Calculated properties

Crystal, Space group, Case, Functional, Remark, Result
Al3Sc, #221, "L12 structure, in shear on (111) along [1-10], other stresses relaxed", RPBE, the same calculation in r2SCAN missed its lab check, ideal shear strength (first peak of the true stress) 6.82 GPa
"Si(100)-(2×1), with one OH and one H on each dimer, and every OH on the same side of the row", -, "C atom (in C4H8O; bonded to 3 H and C) of reacted butanal (inserted into a surface Si-Si bond), coverage 0.85 per nm²", r2SCAN+rVV10, other products may be lower, bond length C-H 1.09 Å; bond length C-C 1.52 Å; height above the adsorbate-free surface's top heavy atom 2.6 Å
gas-phase reaction [Li(NH2)]2 → 2 Li(NH2), -, -, a collision-limit estimate on ωB97M-V//PBE0-D3(BJ), not checked against measurements, log10 of an upper bound on the high-pressure rate constant in s⁻¹ (200 °C) -9.9; log10 of an upper bound on the high-pressure rate constant in s⁻¹ (300 °C) -5.1; log10 of an upper bound on the high-pressure rate constant in s⁻¹ (400 °C) -1.7
Ga vacancy with added 2 H near the interface of amorphous SiO2 on amorphous InGaZnO4 (model 2), -, 2.4 Å from interface 1 on the amorphous InGaZnO4 side, HISS, one site in one model; the defect moves or rebonds away from this site; includes a wider rearrangement of the stack; the same calculation in HSE06 missed its lab check, transition level above valence band of amorphous InGaZnO4 (+3/+1) 1.69 eV; transition level above valence band of amorphous InGaZnO4 (+1/-1) 1.79 eV